Computed values

Crystal & Case & Functional & Remark & Result \\
\hline
Zn-for-Cu substitution at the (211) twin boundary in θ-CuAl$_{2}$ & one solute per 0.74 nm² of boundary area & RPBE & not checked against measurements & E$_{seg}$,min (from a substitutional site in bulk CuAl$_{2}$, negative if bound) -0.17 eV \\
Ti substituting for Al at the coincidence interface of Al-terminated θ-CuAl2(001) with O-terminated α-quartz SiO2(0001) & substituting on the most compressed Al site, one solute atom per 1.08 nm², matched at 3:5 surface cells, rotated by 15°, SiO2 strained by 3.5% and -0.4% & r2SCAN meta-GGA & not checked against measurements; an idealized interface, with no sites tried inside the SiO2; the partner has distorted & segregation energy E$_{seg}$ (zero: solute substituting in bulk CuAl$_{2}$, negative: bound) -0.04 eV \\